DFT results

formula	symmetry	theory	result
Cr3Ir5	I4/mmm, tetragonal	DFT (r2SCAN)	volume per atom 14 Å^3/atom
IrO2	P42/mnm	DFT (r2SCAN)	single-crystal elastic constant C11 339 GPa; single-crystal elastic constant C12 280 GPa; single-crystal elastic constant C13 212 GPa; single-crystal elastic constant C33 669 GPa; single-crystal elastic constant C44 117 GPa; single-crystal elastic constant C66 230 GPa
Ba2PdZn7	P-4m2	DFT (r2SCAN)	V_zz(Ba) -2.79 ×10²¹ V/m²; EFG asymmetry (Ba) 0.02; unsigned quadrupole coupling constant (QCC) of Ba 15.9 MHz; highest Ba NQR frequency 7.96 MHz; V_zz(Pd) 4.71 ×10²¹ V/m²; EFG asymmetry (Pd) 0.00
YMgGaGe2	P3m1, trigonal	DFT (r2SCAN)	Y 4d electron count per atom (filled states) 2.0; centroid of the occupied Y 4d PDOS (E_F = 0) -2.97 eV; Ga 4s electron count per atom (filled states) 1.1; centroid of the occupied Ga 4s PDOS (E_F = 0) -7.35 eV; Ga 4p electron count per atom (filled states) 2.1; centroid of the occupied Ga 4p PDOS (E_F = 0) -4.42 eV
AgIr2O6	P-31m, trigonal	DFT (r2SCAN)	nearest-neighbour Ir–O distance 1.95 Å; nearest-neighbour Ag–O distance 2.33 Å
K3Pb2US6	C2/m	r²SCAN+rVV10	electron effective mass for density of states calculations 2.8 m₀; effective DOS N_c (T = 300 K) 1.2e+20 per cm³; spacing of the two lowest conduction bands in the spin channel of the CBM 0.00 eV; separation between E_c↑ and E_c↓ 0.32 eV; valence-band density-of-states effective mass 23 m₀; effective density of states at the valence band edge at 300 K 2.8e+21 per cm³
Hf6C2N3	P-31m, trigonal	DFT (r2SCAN)	interband ε_2 averaged over 800–2500 nm 15
Sr5Sn2Bi6	Pbam, orthorhombic	r²SCAN+rVV10	centroid of the occupied Bi 6p PDOS (E_F = 0) -1.96 eV
La11Rh4Ga9	Cmmm, orthorhombic	DFT (r2SCAN)	ρλ figure of merit along the worst transport axis 45.8 ×10⁻¹⁶ Ω m²
LaPt3Si	I4mm, tetragonal	DFT (r2SCAN)	V_zz(La) 2.79 ×10²¹ V/m²; EFG asymmetry (La) 0.00; unsigned quadrupole coupling constant (QCC) of La 13.9 MHz; highest La NQR frequency 2.98 MHz; V_zz(Si) -2.52 ×10²¹ V/m²; EFG asymmetry (Si) 0.00
ZnTiWO6	P-31c, trigonal	DFT (r2SCAN)	electron effective mass for density of states calculations 3.6 m₀; effective DOS N_c (T = 300 K) 1.7e+20 per cm³; CB1–CB2 separation 0.00 eV; effective hole mass 1.6 m₀; valence-band density-of-states effective mass 8.6 m₀; effective density of states at the valence band edge at 300 K 6.3e+20 per cm³
SrSn2Bi2	P2_1/m, monoclinic	r²SCAN+rVV10	real part ε_1 of the complex permittivity for 633 nm light -11; ε″(633 nm) 27
Tl2CeNp2Se6	C2/m	r²SCAN+rVV10	heat of formation -1.5 eV atom⁻¹
BaMg2P2	Fddd	r²SCAN+rVV10	m_h* along a 0.40 m₀; hole effective mass along the c axis 0.45 m₀; hole effective mass along the b axis 2.1 m₀
MoNi15Zn4	P4/mmm, tetragonal	DFT (r2SCAN)	average Bader charge of Mo 0.80 e; average Bader charge of Ni -0.14 e; average Bader charge of Zn 0.31 e
LiAcPuO5	C2/c	DFT (r2SCAN)	Pu-projected spin moment magnitude from a calculation with spin-orbit coupling 1.79 μ_B